When ordered AlP0.75As0.25 (space group P-4m2) (+2% biaxial strain in the (001) plane, other dimensions held) is calculated with r²SCAN, the theoretical smallest direct gap is 1.820 eV.